Computed values

Within LDA, a sheet of ordered GeSe$_{0.5}$Te$_{0.5}$ (remark: doubtful) is found to have an ionization energy of 4.3 eV. A sheet of Sb$_{2}$S$_{3}$ (-0.8% uniaxial strain along a shortest lattice vector) was studied in r²SCAN, where its ionization energy equals 5.7 eV. Within GGA-PBEsol, a sheet of InGa2TeSe2 (remark: doubtful) is found to have an ionization energy of 5.2 eV. A sheet of Sb$_{2}$SeS$_{2}$ was studied in HSE06@PBE, where its ionization energy equals 5.6 eV. A sheet of ordered As$_{2}$S$_{1.5}$Te$_{1.5}$ (+3% biaxial strain in its plane) was studied in HSE06@PBE (remark: doubtful), where its ionization energy equals 6.3 eV. Within rSCAN, a sheet of ordered W$_{0.5}$Mo$_{0.5}$S$_{2}$ is found to have an ionization energy of 6.1 eV. Within r²SCAN, a sheet of CrOCl (+0.5% uniaxial strain in its plane, at right angles to a shortest lattice vector) is found to have an ionization energy of 6.5 eV. A sheet of GaB$_{3}$N$_{2}$P$_{2}$ (-1% uniaxial strain in its plane, at right angles to a shortest lattice vector) was studied in LAK (remark: doubtful), where its ionization energy equals 5.4 eV. Within LDA, a sheet of ScGeBiTe$_{4}$ (+1.5% biaxial strain in its plane) (remark: doubtful) is found to have an ionization energy of 6.0 eV. Within r²SCAN, a sheet of Sn$_{3}$S$_{4}$Se$_{2}$ (+3% biaxial strain in its plane) is found to have an ionization energy of 6.8 eV. A sheet of ordered CdS$_{0.5}$Se$_{0.5}$ was studied in WC (remark: doubtful), where its ionization energy equals 4.7 eV. Within GGA-PBEsol, a sheet of CdCl2 is found to have an ionization energy of 7.9 eV. Within LDA, a sheet of SnS$_{2}$ (-1.2% biaxial strain in its plane) is found to have an ionization energy of 6.8 eV. A sheet of NbSe$_{2}$Cl$_{2}$ (-1% uniaxial strain in its plane, at right angles to a shortest lattice vector) was studied in LDA, where its ionization energy equals 5.5 eV. Within r2SCAN+rVV10, a sheet of CdPb$_{5}$O$_{6}$ (remark: doubtful) is found to have an ionization energy of 4.7 eV. A sheet of Mo2S2SeTe was studied in MGGAC (remark: doubtful), where its ionization energy equals 6.2 eV. A sheet of Pb2SeTe was studied in HSE06, where its ionization energy equals 4.6 eV. A sheet of Sn$_{2}$HfS$_{6}$ was studied in HSEsol, where its ionization energy equals 7.3 eV. A sheet of ordered In$_{0.75}$Ga$_{0.25}$Te (+1.5% uniaxial strain along a shortest lattice vector) was studied in r²SCAN (remark: doubtful), where its ionization energy equals 5.6 eV. Within BLYP, a sheet of CdBr$_{2}$ (+1% uniaxial strain in its plane, at right angles to a shortest lattice vector) is found to have an ionization energy of 7.2 eV. A sheet of As$_{2}$Se$_{3}$ (+2.4% biaxial strain in its plane) was studied in HSE06@PBE, where its ionization energy equals 5.5 eV. Within r²SCAN, a sheet of TiS$_{2}$ is found to have an ionization energy of 6.1 eV. A sheet of SnGeBi4Se8 was studied in r²SCAN (remark: doubtful), where its ionization energy equals 5.7 eV. Within PBEsol+U, a sheet of ZrNI (on the lattice of UNI) is found to have an ionization energy of 6.2 eV.